{"formula": "(11-20)-oriented ordered PbSe0.5Te0.5 surface", "sg": "No. 166", "case": "6.7 Å film", "xc": "PET-MAD-S 1.6 (machine-learned potential)", "surface formation energy [J/m2]": 0.53}
{"formula": "(110)-oriented ScTaRuFe surface", "sg": "No. 99", "case": "8.7 Å film", "xc": "SevenNet-l3i5 (machine-learned potential)", "surface formation energy [J/m2]": 1.59}
{"formula": "(001)-oriented scheelite-type lead molybdate surface", "case": "6.0 Å film", "xc": "PBE", "remark": "doubtful: it includes the strain energy of another functional's geometry", "surface formation energy [J/m2]": 0.27}
{"formula": "(010)-oriented In2GaPSb2 surface", "sg": "No. 44", "case": "20.0 Å film", "xc": "PBE", "surface formation energy [J/m2]": 0.38}
{"formula": "(11-20)-oriented hexagonal lanthanum oxysulfide surface", "sg": "No. 164", "case": "4.1 Å film", "xc": "SevenNet-0 (machine-learned potential)", "surface formation energy [J/m2]": 0.73}
{"formula": "(11-20)-oriented TiMoN2 surface", "sg": "No. 187", "case": "5.2 Å film", "xc": "PBEsol", "surface formation energy [J/m2]": 1.65}
{"formula": "(001)-oriented alpha-zirconium monosilicide surface", "sg": "No. 62", "case": "10.6 Å film", "xc": "LDA", "remark": "doubtful: it includes the strain energy of another functional's geometry", "surface formation energy [J/m2]": 2.62}
{"formula": "TaSi3C2Ge2", "sg": "P3m1", "case": "(11-20) surface, 6.7 Å film", "xc": "r²SCAN", "remark": "doubtful: it includes the strain energy of another functional's geometry", "surface formation energy [J/m2]": 0.79}
{"formula": "(100)-oriented Na3Ag2Cl5 surface", "sg": "No. 12", "case": "5.7 Å film", "xc": "SevenNet-l3i5+D3(BJ) (machine-learned potential)", "surface formation energy [J/m2]": 0.57}
{"formula": "RbAu (rubidium auride)", "sg": "No. 221", "case": "(110) slab, 14.8 Å film", "xc": "PBE", "surface formation energy [J/m2]": 0.15}
{"formula": "Bi2O2S (bismuth oxysulfide)", "sg": "No. 139", "case": "(100) slab, 5.7 Å film", "xc": "PBE", "remark": "doubtful: it includes the strain energy of another functional's geometry", "surface formation energy [J/m2]": 0.73}
{"formula": "WGe2 (tungsten digermanide)", "sg": "No. 139", "case": "(110) slab, 11.7 Å film", "xc": "PBEsol", "surface formation energy [J/m2]": 1.96}
{"formula": "(001)-oriented PtNi3 surface", "sg": "No. 15", "case": "7.3 Å film", "xc": "MEAM (force field)", "surface formation energy [J/m2]": 1.92}
{"formula": "CoWP", "sg": "Pnma", "case": "(001) surface, 6.7 Å film", "xc": "r²SCAN", "surface formation energy [J/m2]": 2.59}
{"formula": "(11-20)-oriented In3PAs2 surface", "sg": "No. 156", "case": "6.4 Å film", "xc": "PBEsol", "surface formation energy [J/m2]": 0.63}
{"formula": "(11-20)-oriented Li2CuAlAs2 surface", "sg": "No. 160", "case": "4.1 Å film", "xc": "PET-MAD-S 1.6 (machine-learned potential)", "surface formation energy [J/m2]": 0.56}
{"formula": "(001)-oriented Ti4VCN4 surface", "sg": "No. 71", "case": "22.3 Å film", "xc": "PBE", "remark": "doubtful: it includes the strain energy of another functional's geometry", "surface formation energy [J/m2]": 2.69}
{"formula": "Y3AlO6", "sg": "Cm", "case": "(010) surface, 6.9 Å film", "xc": "PBEsol", "surface formation energy [J/m2]": 0.81}
{"formula": "(100)-oriented AgAl6 surface", "sg": "No. 12", "case": "8.7 Å film", "xc": "MACE-MPA-0 (machine-learned potential)", "surface formation energy [J/m2]": 0.95}
{"formula": "(100)-oriented TiSnO4 surface", "sg": "No. 119", "case": "7.7 Å film", "xc": "PBE", "remark": "doubtful: it includes the strain energy of another functional's geometry", "surface formation energy [J/m2]": 0.59}
{"formula": "Li2O", "sg": "Fm-3m", "case": "(111) surface, 13.2 Å film", "xc": "PBE+D3(BJ)", "surface formation energy [J/m2]": 1.05}
{"formula": "(100)-oriented CoPd surface", "sg": "No. 12", "case": "17.4 Å film", "xc": "PBE", "surface formation energy [J/m2]": 1.54}
{"formula": "(010)-oriented MoPt2-type VNi2 surface", "case": "7.0 Å film", "xc": "PBEsol", "surface formation energy [J/m2]": 3.21}
{"formula": "MgCdTe2", "sg": "I-42d", "case": "(110) surface, 9.1 Å film", "xc": "PBEsol", "surface formation energy [J/m2]": 0.31}
{"formula": "(100)-oriented PdNiGeSi surface", "sg": "No. 31", "case": "5.1 Å film", "xc": "PET-OMat-S (machine-learned potential)", "surface formation energy [J/m2]": 1.17}
{"formula": "(010)-oriented GaAl2As3 surface", "sg": "No. 44", "case": "6.0 Å film", "xc": "PET-OMat-S+D3(BJ) (machine-learned potential)", "surface formation energy [J/m2]": 1.00}
{"formula": "(11-20)-oriented Si2CGe surface", "sg": "No. 160", "case": "6.6 Å film", "xc": "revPBE+D3(BJ)", "remark": "doubtful: it includes the strain energy of another functional's geometry", "surface formation energy [J/m2]": 1.01}
{"formula": "(100)-oriented CeNi2Ge2 surface", "sg": "No. 139", "case": "8.2 Å film", "xc": "SevenNet-0 (machine-learned potential)", "surface formation energy [J/m2]": 0.98}
{"formula": "(010)-oriented Ba3Al2Si2 surface", "sg": "No. 71", "case": "12.5 Å film", "xc": "PBE", "remark": "doubtful: it includes the strain energy of another functional's geometry", "surface formation energy [J/m2]": 0.88}
{"formula": "(11-20)-oriented ordered In0.25Ga0.5Al0.25As surface", "sg": "No. 160", "case": "10.3 Å film", "xc": "PET-OMAD-S (machine-learned potential)", "surface formation energy [J/m2]": 0.60}
{"formula": "InSb", "sg": "Pa-3", "case": "(001) surface, 7.9 Å film", "xc": "PET-OMat-S (machine-learned potential)", "surface formation energy [J/m2]": 0.25}
{"formula": "(110)-oriented cubic aluminum arsenide surface", "case": "12.2 Å film", "xc": "PET-MAD-S 1.6 (machine-learned potential)", "surface formation energy [J/m2]": 0.83}